Calculated properties

Compound & Case & Functional & Remark & Result \\
\hline
pristine (100) surface of TiN & reaction SiMe2(C2H4CF3)(NMe2) → C7H15F3NSi* + H* (by C-H scission, with the H going to the surface's N; SiMe2(C2H4CF3)(NMe2) = (dimethylamino)dimethyl(3,3,3-trifluoropropyl)silane), 1.16 nm² cell & optB88-vdW//r²SCAN+rVV10 & r2SCAN+rVV10 missed its lab check on barriers; crowded by its periodic images & barrier height measured from the adsorbed state 1.16 eV; E$_{TS}$ relative to the separated reactants -0.22 eV \\
surface-hydroxylated ($\bar{1}$11)-oriented monoclinic HfO$_2$ carrying 2.3 terminally bound and 2.3 bridged OH per nm² & reaction C4H9S* → C4H8 + S* + H* at a full inhibitor layer of butanethiol (bound by BuSH + OH* → C4H9S* + H2O; 3.8 per nm²), 1.31 nm² cell & rev-vdW-DF2//r²SCAN+rVV10 & r2SCAN+rVV10 missed its lab check on layers' densities and losses & activation energy E$_a$ 2.59 eV; reaction energy excluding product desorption 1.83 eV; ΔE$_{rxn}$ (separated products) 2.38 eV; ΔE$_{des}$ (gaseous product) 0.56 eV \\